With r2SCAN, we obtain for monoclinic Ca₂TiO(PO₄)₂ in #9 an electron effective mass along [101] of 2.1 m₀ and an effective mass mn* for electrons 5° away from [101̄] of 5.0 m₀.
Calculations on Sr3ZnGe2O8 in P-3m1 with r2SCAN yield an effective mass of electrons in the (001) plane of 0.36 m₀ and a conduction-band effective mass along c of 0.39 m₀.
With r²SCAN+rVV10, we obtain for Fr2TeS2 in Cmc21 a me* along a of 0.35 m₀, a conduction-band effective mass along c of 0.53 m₀ and an electron m* (∥ b) of 7.9 m₀.
With r²SCAN+rVV10, we obtain for orthorhombic C₄H₇ClN₂Na₂O₄S in #74 a conduction-band effective mass along c of 1.1 m₀ and a me* along a of 2.5 m₀.
With r²SCAN+rVV10, we obtain for monoclinic C₃H₆NNaO₄ in #14 an electron m* (∥ b) of 5.0 m₀, an electron effective mass along a direction 28° from the reciprocal axis c* of 10 m₀ and an effective electron mass at 28° to the a direction of 15 m₀.
With r²SCAN+U+rVV10, we obtain for monoclinic RbBa₂CrBr₈ in #10 a conduction-band effective mass along c of 33 m₀.
Calculations on trigonal KSrPmBr₆ in #163 with r²SCAN+rVV10 yield an effective mass of electrons in the (001) plane of 3.0 m₀ and a conduction-band effective mass along c of 13 m₀.
With r²SCAN+U+rVV10, we obtain for MnTcCl6 in C2 a me* along a of 2.3 m₀ and an electron m* (∥ b) of 2.4 m₀.
With r2SCAN, we obtain for monoclinic Bi₂RuO₆ in #12 an electron m* (∥ b) of 1.4 m₀, an electron effective mass along a direction 16° from the reciprocal axis c* of 4.2 m₀ and an effective electron mass at 16° to the a direction of 12 m₀.
With r²SCAN+rVV10, we obtain for monoclinic SbS₂ in #4 an electron m* (∥ b) of 0.23 m₀, an effective mass mn* for electrons 7° away from [101̄] of 0.62 m₀ and an effective mass mn* for electrons 13° away from [101] of 1.7 m₀.
With r²SCAN+rVV10, we obtain for triclinic TlHg₂AlCl₄ in #1 an electron effective mass at 24° from the normal to the ac plane of 0.38 m₀, an effective electron mass at 21° to the a direction of 0.66 m₀ and an effective mass mn* for electrons 22° away from [011] of 1.2 m₀.
Calculations on triclinic ZnS₂O₆·6H₂O in #2 with r²SCAN+rVV10 yield an effective mass of electrons at an angle of 3° to the normal of the (100) plane of 0.70 m₀, an electron effective mass at 14° from the normal to the ac plane of 0.74 m₀ and a me* at 10° from c of 2.5 m₀.
Calculations on tetragonal FrRbH₂ in #123 with r²SCAN+rVV10 yield an effective mass of electrons in the (001) plane of 0.51 m₀ and a conduction-band effective mass along c of 0.48 m₀.
With r²SCAN+rVV10, we obtain for monoclinic GaAl₂Te₃ in #12 an electron m* (∥ b) of 0.20 m₀, an effective mass mn* for electrons 19° away from [101] of 0.32 m₀ and an effective mass mn* for electrons 10° away from [101̄] of 0.59 m₀.
With r2SCAN, we obtain for monoclinic CdAsO₂F in #11 an effective electron mass along a* of 0.69 m₀, an electron m* (∥ b) of 1.0 m₀ and a conduction-band effective mass along c of 1.5 m₀.
Calculations on monoclinic KFeCr₂O₈ in #12 with r²SCAN+U yield an electron m* (∥ b) of 1.2 m₀, an effective electron mass along a* of 10 m₀ and a conduction-band effective mass along c of 41 m₀.
With r2SCAN, we obtain for trigonal potassium hexafluoropalladate(IV) in #164 an effective mass of electrons in the (001) plane of 3.0 m₀.
Calculations on orthorhombic Sr₃PbH₂ in #63 with r²SCAN+rVV10 yield a conduction-band effective mass along c of 0.12 m₀, an electron m* (∥ b) of 0.53 m₀ and a me* along a of 0.57 m₀.
Calculations on triclinic C₉H₁₁ClFNPd in #2 with r²SCAN+rVV10 yield an electron effective mass at 19° from the normal to the ac plane of 7.3 m₀, a conduction-band effective mass along c of 20 m₀ and an effective mass of electrons at an angle of 15° to the normal of the (100) plane of 38 m₀.
With r2SCAN, we obtain for orthorhombic SrMgZn₂F₈ in #65 a conduction-band effective mass along c of 0.50 m₀, a me* along a of 0.53 m₀ and an electron m* (∥ b) of 0.59 m₀.
With r2SCAN, we obtain for orthorhombic CaBiO₂I in #63 a conduction-band effective mass along c of 0.40 m₀, a me* along a of 0.47 m₀ and an electron m* (∥ b) of 3.5 m₀.
Calculations on SnS in R3m with r²SCAN+rVV10 yield an effective mass of electrons in the (001) plane of 0.13 m₀ and a conduction-band effective mass along c of 0.11 m₀. When SnS (orthorhombic, Pnma) is measured, the electron mass is 0.45 m_e (density-of-states).
Calculations on InGeMoO6 in P42nm with r²SCAN+U yield an effective mass of electrons in the (001) plane of 1.7 m₀ and a conduction-band effective mass along c of 31 m₀.
With r²SCAN+rVV10, we obtain for rhombohedral Fr₄ZnAs₂ in #166 an effective mass of electrons in the (001) plane of 0.22 m₀ and a conduction-band effective mass along c of 0.23 m₀.
Calculations on tetragonal RbCmSe₄ in #125 with r²SCAN+rVV10 yield an effective mass of electrons in the (001) plane of 0.37 m₀ and a conduction-band effective mass along c of 3.4 m₀.
With r²SCAN+U, we obtain for tetragonal BaSrMn₂O₅ in #123 an effective mass of electrons in the (001) plane of 0.73 m₀.
With r2SCAN, we obtain for rhombohedral Li₄DySc₃Se₈ in #166 an effective mass of electrons in the (001) plane of 0.59 m₀ and a conduction-band effective mass along c of 0.92 m₀.
With r²SCAN+rVV10, we obtain for tetragonal Ga₂SbTe₄ in #126 an effective mass of electrons in the (001) plane of 0.37 m₀ and a conduction-band effective mass along c of 0.19 m₀.
With r²SCAN+rVV10, we obtain for rhombohedral TlYSe₂ in #166 an effective mass of electrons in the (001) plane of 0.57 m₀ and a conduction-band effective mass along c of 3.4 m₀.
Calculations on monoclinic CsRbGeSe₂S in #12 with r²SCAN+rVV10 yield an electron effective mass along a direction 20° from the reciprocal axis c* of 0.90 m₀, an electron m* (∥ b) of 0.91 m₀ and an effective electron mass at 20° to the a direction of 2.6 m₀.
Calculations on monoclinic TaOBr₂Cl in #12 with r²SCAN+rVV10 yield an electron m* (∥ b) of 1.5 m₀, an electron effective mass along a direction 19° from the reciprocal axis c* of 4.9 m₀ and an effective electron mass at 19° to the a direction of 10 m₀.
With r²SCAN+rVV10, we obtain for BaCa3Te4 in P63/mmc an effective mass of electrons in the (001) plane of 0.53 m₀ and a conduction-band effective mass along c of 0.42 m₀.